HSE06 ΔSCF on r2SCAN geometries run on amorphous InGaZnO4 of low density (5.53 g/cm³), metal with a share of the trapped electrons at interstitial H (charge -1; with two electrons trapped on metals) (remark: not checked against measurements; a learned potential made the glass; some sites may ionize in a larger cell; some sites aren't minima in HSE06; most sites include a lasting rearrangement of the glass; most sites are probably less stable than at charge +1) finished: 1σ scatter in ΔE_B(In 3d) over 38 sites where the atom is In = 0.30 eV